trigonal Na₆S₅O (P3), +2% uniaxial deformation along [1-100] | WC | E_strain: 0.945 meV/atom | uniaxial stress (tension positive): 0.740 GPa
tetragonal AuCu₂ (I4/mmm), -0.5% uniaxial deformation along [110] | DFT-PBEsol | density of states within about 0.2 eV of the Fermi energy: 0.302 states/eV per atom | ⟨v_F⟩: 10.30 10⁵ m/s | E_strain: 0.126 meV/atom | uniaxial stress (tension positive): -0.587 GPa